Simulation summary

Within SevenNet-l3i5 (machine-learned potential), Ni8Ga (I4/mmm, no. 139) is found to have a G_Hill of 68.46 GPa, a Hill-averaged Young's modulus of 183.2 GPa, an elastic modulus C11 of 313.2 GPa, an elastic modulus C12 of 98.24 GPa, an elastic modulus C13 of 160.0 GPa and an elastic modulus C33 of 233.9 GPa. Within DFT-r2SCAN, IrPt (P4/nmm) (on the lattice of FePt) (remark: doubtful: it relaxed to a cell whose proportions differ from the given one's by over 8%) is found to have a wavenumber of the lowest-lying optical phonon at the Brillouin zone centre (negative if imaginary) of 120.7 cm⁻¹. Pb3ZnS2Te2 (R3m, no. 160) was studied in DFT-HSE06, where its calculated E_g^dir equals 1.580 eV. ZrZnSn (P63/mmc, no. 194) was studied in DFT-PBEsol, where its formation energy equals -0.31 eV per atom. CsNaCdO2 (C2/m, no. 12) was studied in DFT-PBEsol, where its hole effective mass (harmonic mean over directions) equals 1.252 m_e, its G_Hill equals 18.39 GPa, its Hill-averaged Young's modulus equals 47.93 GPa, its Hill-averaged Poisson ratio equals 0.303 and its longitudinal acoustic velocity (polycrystalline average) equals 3.486 km/s. MgSc2CSb (P4/mmm, no. 123) was studied in SCAN, where its DOS within ~0.2 eV of E_F equals 0.369 states/eV per atom. Within SevenNet-0 (machine-learned potential), Sc2PBi (P63/mmc, no. 194) (external pressure of 1.5 GPa) is found to have a wavenumber of the lowest-lying optical phonon at the Brillouin zone centre (negative if imaginary) of 47.75 cm⁻¹. Rb2Li4PSb (Pmm2, no. 25) was studied in PET-MAD-S 1.6 (machine-learned potential) (remark: without LO-TO splitting), where its highest-frequency Γ mode without LO–TO splitting equals 453 cm⁻¹. Sn2Pt2S2Te5Se (Cm, no. 8) was studied in DFT-PBEsol, where its formation energy equals -0.27 eV per atom. Within DFT-HSE06, Li3In (Fm-3m, no. 225) (external pressure of 3 GPa) is found to have a wavenumber of the lowest-lying optical phonon at the Brillouin zone centre (negative if imaginary) of 230.6 cm⁻¹. PbSi2Ge3 (Imm2, no. 44) was studied in DFT-PBEsol, where its volume equals 24.1 Å³ per atom. Within DFT-PBEsol, Ta3Ge5As (C2, no. 5) is found to have a longitudinal acoustic velocity (polycrystalline average) of 5.232 km/s, a transverse wave speed c_T in a polycrystalline solid of 3.134 km/s and a Debye temperature from elastic wave velocities of 410.6 K.